{"formula": "TcRhSb2", "sg": "Pmn21", "case": "element: Sb", "xc": "r²SCAN+rVV10, harmonic", "r2SCAN+vdW rms vibrational amplitude of Sb per Cartesian direction at 298 K [Å]": 0.063}
{"formula": "Au3La3Sb4", "sg": "I-43d, no. 220", "xc": "r²SCAN+rVV10, harmonic", "r2SCAN+vdW rms vibrational amplitude of Sb per Cartesian direction at 298 K [Å]": 0.084}